Calculated properties

According to DFT (PBEsol), tetragonal IrLaGe<sub>2</sub>Si in I4mm has a stiffness matrix element C33 of 189.9 GPa, a stiffness matrix element C44 of 60.23 GPa, an isotropically averaged Drude plasma energy of 4.057 eV, an intraband plasma frequency ω<sub>p</sub> (E ∥ ab) of 3.896 eV, a free-carrier plasma energy in the c direction of 4.361 eV and a bulk resistivity × MFP, directional mean of 19.01 10⁻¹⁶ Ω m².
At the MACE-MPA-0 (machine-learned potential) level, trigonal NaBaLaBr<sub>6</sub> (sodium barium lanthanum bromide) in P3 shows a polycrystalline shear modulus in the Voigt-Reuss-Hill approximation of 12.67 GPa, a VRH Young's modulus of 33.00 GPa, a stiffness matrix element C11 of 40.93 GPa, a stiffness matrix element C12 of 17.82 GPa, a stiffness matrix element C13 of 22.99 GPa and a stiffness matrix element C33 of 42.39 GPa.
According to PBE0, trigonal Mg<sub>2</sub>SeTe in P3m1 (+6.75% shear strain between [0001] and [1-100]) has a computed bandgap energy of 3.25 eV.
According to AM05, monoclinic Al<sub>4</sub>Se<sub>3</sub>Po<sub>2</sub> in C2/m (remark: doubtful: it includes the strain energy of another functional's geometry) has a ΔH<sub>f</sub> of -0.35 eV/atom.
According to hybrid DFT (HSE06), tetragonal MgHgSn<sub>2</sub>P<sub>4</sub> (magnesium mercury tin phosphide) in I-4 (+0.8% uniaxial strain along [001]) has a computed smallest direct gap of 1.319 eV, a ΔE vs. the undeformed cell of 0.276 meV/atom and an axial stress under uniaxial loading (tensile positive) of 0.445 GPa.
At the DFT (r2SCAN) level, tetragonal Al<sub>2</sub>ZnSiN<sub>4</sub> in I-42m (remark: without LO-TO splitting) shows a top zone-centre optical mode of 833 cm-1.
At the MACE-MPA-0 (machine-learned potential) level, tetragonal Ca<sub>4</sub>AsSeSCl in I-4m2 shows a bulk modulus of 47 GPa.
At the hybrid DFT (HSE06) level, rhombohedral CsKH<sub>2</sub> (cesium potassium hydride) in R3m (on the lattice of RbKH2) shows a computed bandgap energy of 3.68 eV.
At the PET-OMat-S (machine-learned potential) level, tetragonal Ti-Mo-Cu compound Ti<sub>2</sub>Mo<sub>2</sub>Cu in I4/mmm shows a polycrystalline shear modulus in the Voigt-Reuss-Hill approximation of 64.85 GPa, a VRH Young's modulus of 171.4 GPa, a stiffness matrix element C11 of 261.8 GPa, a stiffness matrix element C12 of 127.4 GPa, a stiffness matrix element C13 of 119.6 GPa and a stiffness matrix element C33 of 199.7 GPa.
At the hybrid DFT (HSE06) level, orthorhombic Mg-Mn-Pt compound MgMnPt<sub>2</sub> in Pmmm (at 4.5 GPa) shows a computed bandgap energy of 0.00 eV.
At the Stillinger-Weber (force field) level, rhombohedral Cd<sub>5</sub>S<sub>4</sub>Te in R3m (remark: without LO-TO splitting) shows a top zone-centre optical mode of 372 cm-1.
According to DFT (PBEsol), rhombohedral Ca-Pt-Zn compound Ca<sub>2</sub>Pt<sub>3</sub>Zn in R-3m has a wavenumber of the lowest-lying optical phonon at the Brillouin zone centre (negative if imaginary) of 68.94 cm-1, a phonon-limited in-plane resistivity ρ<sub>ab</sub> at room temperature of 18.28 uOhm cm, a ρ<sub>ph</sub>(300 K) along c of 9.202 uOhm cm, a λ of 0.177 and an average distance an electron travels between collisions at room temperature of 15.19 nm.
At the SevenNet-l3i5 (machine-learned potential) level, PdSeO4 in C2/c (+2.4% uniaxial strain along [100]) shows a V/N of 16.9 Å3/atom.
At the DFT (PBEsol) level, hexagonal ZrIrGe (zirconium iridium germanide) in P-62m shows a V/N of 16.4 Å3/atom.
At the DFT (PBEsol) level, monoclinic SnCdCu<sub>2</sub>Se<sub>3</sub>Te in Cm (remark: without LO-TO splitting) shows a top zone-centre optical mode of 217 cm-1.
According to DFT (r2SCAN), monoclinic YAgSn<sub>2</sub>S<sub>4</sub> (yttrium silver tin sulfide) in P2/m (remark: doubtful) has an electron effective mass m* of 0.37 m₀.